{"compound": "reaction Ru(C6H6)* + O* → Ru(cyclo[CCHCHCHCHCH])* + OH* on Ru(0001)", "method": "rev-vdW-DF2", "remark": "this method missed its lab check", "transition-state energy relative to the separately adsorbed reactants [eV]": 1.83}
{"compound": "the aqueous equilibrium [In(H2O)6]³⁺ + C7H4O3²⁻ ⇌ [In(C7H5O3)(OH)(H2O)4]⁺ + H2O", "system": "ligand, in any protonation state: salicylate", "method": "ωB97M-V/SMD//B3LYP-D4 with 12 explicit outer waters", "remark": "this method missed its lab check; the method's mean absolute error on like measurements is 1.8 log units", "lg K for complex formation at 25 °C": 14.9, "standard-state reaction Gibbs free energy (25 °C) [kJ mol⁻¹]": -85.1}
{"compound": "a-SiO2, surface OH number density = 4.1 per nm²", "system": "etch step (*O)3Si(OH) + HF(g) → (*O)2SiF(OH) + *OH (HF breaking the Si-O back bond), initial Si site coordination: 4 O at 1.60/1.63/1.64/1.64 Å, A_cell = 1.45 nm²", "method": "transition-state theory on RPBE//r2SCAN+rVV10", "remark": "r2SCAN+rVV10 missed its lab check on barriers; a higher saddle may lie on the way; one patch of a glass that a learned potential made; one site of one small amorphous model; the surface is metastable, as it has a lower form", "log10 of the gas-surface reaction rate per open site in s⁻¹ at 1 Torr and 25 °C, gas phase as the initial state": -16.6, "log10 of the gas-surface reaction rate per open site in s⁻¹ at 1 Torr and 250 °C, gas phase as the initial state": -8.5, "log10 of the gas-surface reaction rate per open site in s⁻¹ at 1 Torr and 600 °C, gas phase as the initial state": -4.1, "log10(k/s⁻¹) from the adsorbed state at 25 °C": -10.4, "log10(k/s⁻¹) from the adsorbed state at 250 °C": -0.6}
{"compound": "amorphous phase of InGaZnO4 (3 K/ps quench)", "system": "O atom (bonded to 1 In, 1 Ga and 2 Zn at 1.90 to 2.15 Å), quenched sample no. 8, free of defects", "method": "HSE06 on r2SCAN geometries", "remark": "such values missed their lab check; a learned potential made the glass", "¹⁷O quadrupolar coupling constant C_Q [MHz]": 3.12}